Pt9Pd2Zn (P4/mmm), neutral Pt vacancy (site 3 of 4), 48-atom cell
functional: DFT (PBEsol)
density of states within about 0.4 eV of the Fermi level: 1.190 states/eV per atom

Pd3Tl2S2 (R-3m)
functional: hybrid DFT (HSE06)
density of states within about 0.4 eV of the Fermi level: 0.397 states/eV per atom

Y$_2$PtSi$_3$ (P6/mmm), Cu-for-Pt substitution (CuPt), 1 of 4 replaced
functional: TM
density of states within about 0.4 eV of the Fermi level: 0.341 states/eV per atom

Sc$_8$As$_3$SeS$_4$ (R-3m)
functional: r²SCAN+SOC
density of states within about 0.4 eV of the Fermi level: 0.416 states/eV per atom

ZrAg5 (P4/mmm), Mg substituting for Ag (site 3 of 3), 1 in 20
functional: r²SCAN+rVV10
density of states within about 0.4 eV of the Fermi level: 0.482 states/eV per atom

niobium monosulfide (NbS) (P3m1), Li-for-Nb substitution (LiNb), 1 of 18 replaced
functional: GFN1-xTB (tight binding)
remark: doubtful: it relaxed to a cell whose proportions differ from the given one's by over 8%
density of states within about 0.4 eV of the Fermi level: 1.452 states/eV per atom

Y$_3$AgIn$_5$ (P31m), neutral In on the Y site (InY), 27 atoms per supercell
functional: hybrid DFT (HSE06)
density of states within about 0.4 eV of the Fermi level: 0.381 states/eV per atom

CoPt$_5$ (P-62m), Al-for-Pt substitution (AlPt) (next to 2 Co and 10 Pt), 1 of 30 replaced
functional: DFT (PBEsol)
density of states within about 0.4 eV of the Fermi level: 1.336 states/eV per atom
spin polarisation near the Fermi level: -31.53 %
largest spin moment on one atom: 2.100 μB